## Li2O (Fm-3m), (110) surface, 13.1 Å film
rigid-ion Morse (force field) results
surface formation energy: 0.93 J/m^2

## hexagonal C2 Mo1 Si1 (P6_3mc), (11-20) facet, 4.7 Å film
DFT-LDA results
density of states N(E) averaged over approximately E_F ± 0.2 eV: 0.333 states/eV per atom

## tetragonal Ga2 Mg1 O4 (I4_1/amd)
DFT (PBE) results
lattice constant a: 5.980 angstrom
c lattice constant: 8.455 angstrom

## tetragonal Co2 Fe3 (I4/mmm)
DFT (PBEsol) results
net spin moment: 2.27 μ_B/atom

## orthorhombic MgSiN2 (Pna2_1), substitutional C impurity at the N site (CN) (site 1 of 2), 1 in 16
DFT (PBEsol) results
lattice constant a: 5.338 angstrom
lattice parameter b: 6.484 angstrom
c lattice constant: 4.990 angstrom
doped-site bond distance d_avg, averaged over the 2 nearest neighbours: 1.830 angstrom
per-atom volume change ΔV/V_0: 1.285 %

## monoclinic K4 P12 Si7 Sn5 (Pm)
DFT (PBE) results
heat of formation: -0.23 eV/atom

## Hf1 Si2, (001) thin film, about 9 Å thick, with Ta for the outermost Hf
PBE+SOC results
E_vac − E_F: 4.43 eV

## orthorhombic Al3 As1 P2 (Imm2), substitutional S impurity at the As site (SAs), 20% S
r2SCAN meta-GGA results
computed largest energy gap near the Fermi level: 1.861 eV
computed E_LUMO − E_HOMO: 0.000 eV